the aqueous equilibrium [Al(H2O)6]³⁺ + C2H6O2 ⇌ [Al(C2H6O2)(H2O)5]³⁺ + H2O, ligand, in any protonation state: ethylene glycol | ωB97M-V/C-PCM//B3LYP-D4 with no outer waters (remark: the same calculation in ωB97M-V/SMD missed its lab check) | log K for binding at 25 °C 2.1
bilayer of MoSSe (Se-Mo-S from the bottom) on MoSe2 sliding from AbA BaB to AbA CbC stacking, sites lettered from the bottom, anions in capitals, strained to a common lattice | optB86b-vdW (remark: not checked against measurements) | lattice parameter 3.257 Å | change in the electrostatic potential rise from the vacuum below to the vacuum above 8.3 mV | half the magnitude of the change in 2D out-of-plane polarization on switching 0.037 pC/m
gaseous YCl2I⁻, doublet, anion of: dichloroiodoyttrium | ωB97X-D3(BJ) | Y(center)–Cl(ligand) distance 2.501 Å | Y-I internuclear distance 2.860 Å | ∠Cl–Y–Cl 116 ° | angle Cl-Y-I 117 °
surface product of Ru(tmm)(CO)<sub>3</sub> + O-H* → O-Ru(CO)<sub>3</sub>(tmm·H)* on a-SiO<sub>2</sub> with 4.1 OH sites per square nanometer, reaction Ru(CO)3(tmm·H)* + H2 → RuH(CO)3(tmm·H)* + H* (with that H on an atom that held the fragment), 1.45 nm² cell, gas at 10 Pa | transition-state theory on rev-vdW-DF2//r²SCAN+rVV10 (remark: not checked against measurements; a by-product's leaving isn't counted; a product has no bond to the surface, and might desorb; one patch of a glass that a learned potential made; other bonds change too; the product can fall back, so it assumes a further step that takes 1 s; the slab has a lower form; with estimated vibrations) | lg(r<sub>net</sub> / s⁻¹) per site, competing pathways excluded, T = 150 °C -12.2 | lg(r<sub>net</sub> / s⁻¹) per site, competing pathways excluded, T = 250 °C -9.3 | lg(r<sub>net</sub> / s⁻¹) per site, competing pathways excluded, T = 350 °C -8.5 | lg(r<sub>net</sub> / s⁻¹) per site, competing pathways excluded, T = 450 °C -8.9
rock salt GaN with Ca on 4.17% of the cation sites and Hf on 4.17% of the cation sites, stress-free, one quasi-random Ga44Ca2Hf2N48 cell | r²SCAN+rVV10 | average effective coordination number of Ga 5.9 | mean bond distance of Ga to its bonded neighbours 2.113 Å | average effective coordination number of Hf 6.0 | mean bond distance of Hf to its bonded neighbours 2.177 Å | average effective coordination number of Ca 6.0 | mean bond distance of Ca to its bonded neighbours 2.301 Å
amorphous mixed oxide of indium, gallium and zinc in the atomic proportions 10:1:1, O atom (bonded to 3 In and 1 Zn; 2.97 Å from the defect) at interstitial H (charge -1; as H on metal; nearest metals In at 2.0 Å, In at 2.0 Å, In at 2.5 Å, In at 3.0 Å and Zn at 3.1 Å) | r²SCAN (remark: not checked against measurements; a learned potential made the glass; usually not the lowest form at this charge; without the cell's charged background, about 0.2 eV higher per unit of positive charge; with the core hole its sign may differ) | initial-state O 1s core-level binding energy shift relative to the O average in the defect-free film -0.52 eV | initial-state O 1s core-level binding energy shift relative to the same atom in the defect-free structure 0.00 eV
amorphous mixed oxide of indium, gallium and zinc in the atomic proportions 1:3:6, Zn atom (neighbours O at 1.95, 2.00, 2.05 and 2.29 Å; nearest metal Ga at 2.75 Å; 1.85 Å from the defect) at an O vacancy (charge +1; the missing O was bonded to 1 Ga and 3 Zn; nearest metals Ga at 1.8 Å, Zn at 1.9 Å, Zn at 2.1 Å, Zn at 2.6 Å and Ga at 3.1 Å) | HSE06 on r²SCAN geometries (remark: a learned potential made the glass; this form is never the stable one in HSE06) | N<sub>s</sub>↑ − N<sub>s</sub>↓ in the atom's PAW sphere 0.053 electrons | p-orbital spin population in the atom's PAW sphere 0.044 electrons | on-site d spin population (PAW sphere) 0.006 electrons
LaSi<sub>2</sub> [I4<sub>1</sub>/amd], 0.2 at.% excess La | r²SCAN + transition-state theory with r²SCAN vibrations (remark: this method missed its lab check on diffusion in compounds; leaves out a mechanism that could be faster; a lower path may exist) | E<sub>a</sub>(D<sub>f</sub>.u., ⊥ c, 300 °C) for net transport of whole formula units, non-tracer 4.11 eV | log10 D of whole formula units (D in cm²/s, net transport, not tracer) at 100 °C, perpendicular to the c axis -54.1 | log10 D of whole formula units (D in cm²/s, net transport, not tracer) at 300 °C, perpendicular to the c axis -34.7 | log10 D of whole formula units (D in cm²/s, net transport, not tracer) at 400 °C, perpendicular to the c axis -29.4 | in-plane (basal) D<sub>0</sub> of the net-transport diffusivity of complete formula units, not tracer 30 cm²/s | basal-plane activation volume for net diffusive transport of whole formula units (not tracer diffusion) 2.59 atomic volumes